Computed values

Calculations on β1-AlCu3 (space group Fm-3m, cubic) with HSE06 yield a D(E) averaged from about 0.2 eV below to about 0.2 eV above EF of 0.211 states/eV per atom and an average vF of 14.95 10⁵ m/s. Calculations on NiIr7 (space group Fm-3m, cubic) with PBEsol yield a D(E) averaged from about 0.2 eV below to about 0.2 eV above EF of 1.106 states/eV per atom, a spin polarisation near the Fermi level of 2.23 %, a Hill shear modulus of 210.4 GPa, a Young's modulus E in the Hill approximation of 529.4 GPa, a C11 of 575.5 GPa and a C12 of 258.7 GPa. Calculations on a 2D sheet of TaS2 (+1.2% uniaxial strain in its plane, at right angles to a shortest lattice vector) with PBEsol yield a D(E) averaged from about 0.2 eV below to about 0.2 eV above EF of 0.763 states/eV per atom, a strain energy per atom of 1.423 meV atom⁻¹ and a 2D uniaxial stress σ (positive in tension) of 1.283 N/m. With r²SCAN, we obtain for Ag5Lu (space group C2/m, monoclinic) a D(E) averaged from about 0.2 eV below to about 0.2 eV above EF of 0.377 states/eV per atom, a Hill shear modulus of 27.13 GPa, a Young's modulus E in the Hill approximation of 74.21 GPa, a Poisson's ratio (Hill) of 0.367, a vL (polycrystal) of 3.492 km/s and a transverse sound velocity vt of the polycrystalline aggregate of 1.599 km/s.